Calculated properties

wurtzite AlN (P63mc), S on N's site next to Zr on Al's site, charge -1, spin 1/2, about C1 symmetry, nucleus: Al with 4 N at 1.83 to 1.91 Å, 3.12 Å from the atom with the most spin
functional: DD-PBE0 on HSE06 geometries
remark: the ground state is unsure
²⁷Al quadrupolar coupling constant: -5.33 MHz
Voronoi atomic spin population ρ: 0.001 electrons

α-Al2O3 (R-3c, no. 167), defect pair of a substitutional Hf impurity at the Al site and an O vacancy, charge -1, spin 1, about C1 symmetry, nucleus: Al with 5 O at 1.88 to 2.02 Å, 3.02 Å from the atom with the most spin
functional: DD-PBE0 on HSE06 geometries
remark: the ground state is unsure
²⁷Al quadrupolar coupling constant: -5.66 MHz
Voronoi atomic spin population ρ: 0.093 electrons